Computed values

Tl5BiSe4 (C2/m, No. 12), (100) surface plane, film thickness 8.4 Å by HSE06 -> calculated band gap 1.10 eV
LaOH (R-3m, No. 166), neutral interstitial lithium atom (Li_i), 24 atoms per supercell by PBEsol -> net spin moment of the cell 1 μB, largest spin moment on one atom 0.035 μB
BaBi2O4 (R-3m, No. 166), nanosheet, number of layers: 1 by r²SCAN+D3(BJ) -> cleavage energy 0.34 J/m²
K2LiInAs2 (Cmce, No. 64), (010) surface plane, film thickness 7.8 Å by HSE06 -> calculated band gap 1.01 eV
Rb2MoWBr12 (R-3m, No. 166) by r²SCAN (remark: doubtful: the cells may be in different spin or electronic states, so their differences needn't come from the stated change) -> energy of mixing from RbWBr6 and RbMoBr6 in the R-3m structure -20.10 meV/atom
Ti3InAl2 (P4/mmm, No. 123), (110) surface plane, film thickness 6.1 Å by r²SCAN+SOC -> surface energy 1.69 J/m²
MgCdTe2 (Pmn21, No. 31), (110) surface plane, film thickness 11.9 Å by HSE06 -> mean distance to the nearest neighbour 2.757 Å, distance between the film's outermost nuclei 9.831 Å, shortest distance between two atoms 2.675 Å
ScHf2Si2 (P4/mbm, No. 127), (100) surface plane, film thickness 10.5 Å by HSE06 -> calculated band gap 0.00 eV
SnTe2 (P-3m1), (0001) surface, 11.4 Å film by HSE06 -> calculated band gap 0.00 eV
HfTaS2Se2 (P3m1), neutral Se vacancy (next to 3 Hf), 24-atom cell, from the pure elements by r²SCAN+rVV10+SOC (remark: doubtful: it includes the strain energy of another functional's geometry) -> formation energy 3.76 eV
VMn2As (Fm-3m) by PET-OMat-S (machine-learned potential) -> formation energy -0.24 eV per atom
Cs3RbS2 (P-4m2), O substituting for S, 1 in 16 by MS0 (remark: doubtful: it includes the strain energy of another functional's geometry) -> substitution energy 0.78 eV